{"compound": "amorphous SiCN:H with a hydrogen content of 39 at.% (simulation cell Si36N22C28H54)", "system": "reaction Si-CH3 + HF → Si-F + CH4 of one molecule with one Si-CH3 bond, at one 1.87 Å bond picked as typical, with the attacked Si bonded to 1 H and 3 C, and the leaving C to 3 H and 1 Si at angles of 105°, 113° and 114° to the bond, with the molecule beside it, before it reacts", "method": "r²SCAN+rVV10", "remark": "the glass is a bond-switching model", "net Bader charge of the silicon atom under attack [e]": 2.74, "net atomic charge of the leaving C from Bader analysis [e]": -0.72, "AIM charge on the fluorine atom from the reactant molecule [e]": -0.81, "net Bader charge on the transferring H [e]": 0.71}
{"compound": "amorphous carbon-doped silicon oxide (SiCOH) with a methyl/Si molar ratio of unity (represented by Si22C22O33H66)", "system": "reaction Si-O + H2 → Si-H + H-O of one molecule with one Si-O bond, at one 1.64 Å bond picked as typical, with the attacked Si bonded to 2 O and 2 C, and the leaving O to 2 Si at an angle of 149° to the bond, in the product", "method": "r²SCAN+rVV10", "remark": "the glass is a bond-switching model", "net Bader charge of the silicon atom under attack [e]": 2.88, "net atomic charge of the leaving O from Bader analysis [e]": -1.45, "partial charge (Bader) on the attacking H of the molecule [e]": -0.67, "net Bader charge on the transferring H [e]": 0.63}